- AsCaSbSrZn (Cmc21), electrons: HSE06 + spin-orbit coupling highest power factor over relaxation time (with a coefficient of at least 100 microvolt per K, 600 K) 11 ×10¹⁰ W/(m K² s)
- BiSb3Te6 (R-3m), holes: HSE06 + spin-orbit coupling highest power factor over relaxation time (900 K) 59 ×10¹⁰ W/(m K² s)
- CaCu6La4S10 (P-1), electrons: r2SCAN + spin-orbit coupling highest power factor over relaxation time (600 K) 19 ×10¹⁰ W/(m K² s)
- Ba4O12Ti3Zr (R-3m), electrons: r2SCAN + spin-orbit coupling highest power factor over relaxation time (300 K) 5.3 ×10¹⁰ W/(m K² s), highest power factor over relaxation time (600 K) 17 ×10¹⁰ W/(m K² s)
- ZnS (P3m1), electrons: HSE06 + spin-orbit coupling highest power factor over relaxation time (300 K) 1.7 ×10¹⁰ W/(m K² s), highest power factor over relaxation time (600 K) 4.8 ×10¹⁰ W/(m K² s), highest power factor over relaxation time (900 K) 8.5 ×10¹⁰ W/(m K² s)
- CdIn4P4S (R3m), holes: r2SCAN + spin-orbit coupling (remark: The undoped crystal's own electrons and holes change the coefficient by 10 μV/K or more up to 10¹⁸ per cm³ at 900 K, and the second set's often at heavier doping and lower temperature too. Those values hang on the gap, and on giving electrons and holes the same relaxation time. r2SCAN usually makes a gap too narrow. HSE06 gives these bands a gap of 1.28 eV) highest power factor over relaxation time (with a coefficient of at least 100 microvolt per K, 600 K) 13 ×10¹⁰ W/(m K² s)
- bismuth metasilicate (C2/c), holes: r2SCAN + spin-orbit coupling (remark: The holes are so heavy that they may hop rather than move in bands, which the calculation assumes) highest power factor over relaxation time (300 K) 12 ×10¹⁰ W/(m K² s), highest power factor over relaxation time (600 K) 16 ×10¹⁰ W/(m K² s), highest power factor over relaxation time (900 K) 16 ×10¹⁰ W/(m K² s)
- Al2MgO16Si6 (P1), holes: r2SCAN + spin-orbit coupling (remark: The holes are so heavy that they may hop rather than move in bands, which the calculation assumes) highest power factor over relaxation time (300 K) 2.9 ×10¹⁰ W/(m K² s), highest power factor over relaxation time (600 K) 2.9 ×10¹⁰ W/(m K² s)
- AuCdRbS2 (Pcca), holes: r2SCAN + spin-orbit coupling highest power factor over relaxation time (with a coefficient of at least 100 microvolt per K, 600 K) 13 ×10¹⁰ W/(m K² s)
- CdPd3O4 (Pm-3n), holes: HSE06 + spin-orbit coupling highest power factor over relaxation time (300 K) 24 ×10¹⁰ W/(m K² s), highest power factor over relaxation time (600 K) 61 ×10¹⁰ W/(m K² s), highest power factor over relaxation time (900 K) 88 ×10¹⁰ W/(m K² s)
- Mg5SeTe4 (P3m1), holes: r2SCAN + spin-orbit coupling highest power factor over relaxation time (300 K) 3.6 ×10¹⁰ W/(m K² s), highest power factor over relaxation time (600 K) 11 ×10¹⁰ W/(m K² s), highest power factor over relaxation time (900 K) 22 ×10¹⁰ W/(m K² s)
- SrLaGa3O7 (Cmm2), holes: r2SCAN + spin-orbit coupling highest power factor over relaxation time (600 K) 12 ×10¹⁰ W/(m K² s), highest power factor over relaxation time (900 K) 13 ×10¹⁰ W/(m K² s)
- As2Sn2Te5 (P-3m1), holes: r2SCAN + spin-orbit coupling (remark: The undoped crystal's own electrons and holes change the coefficient by 10 μV/K or more up to 10¹⁹ per cm³ at 300 K, up to 10²⁰ at 600 K and up to 10²⁰ at 900 K, and the second set's often at heavier doping and lower temperature too. Those values hang on the gap, and on giving electrons and holes the same relaxation time. r2SCAN usually makes a gap too narrow) highest power factor over relaxation time (900 K) 68 ×10¹⁰ W/(m K² s)
- Ge4SeSnTe4 (R3m), electrons: HSE06 + spin-orbit coupling highest power factor over relaxation time (300 K) 19 ×10¹⁰ W/(m K² s), highest power factor over relaxation time (600 K) 69 ×10¹⁰ W/(m K² s), highest power factor over relaxation time (900 K) 140 ×10¹⁰ W/(m K² s)
- MgTe5Zn4 (P3m1), electrons: HSE06 + spin-orbit coupling highest power factor over relaxation time (with a coefficient of at least 100 microvolt per K, 300 K) 1.5 ×10¹⁰ W/(m K² s), highest power factor over relaxation time (with a coefficient of at least 100 microvolt per K, 600 K) 9.3 ×10¹⁰ W/(m K² s)
- InLa2O6Sc (P21/c), holes: r2SCAN + spin-orbit coupling highest power factor over relaxation time (with a coefficient of at least 100 microvolt per K, 300 K) 8.4 ×10¹⁰ W/(m K² s)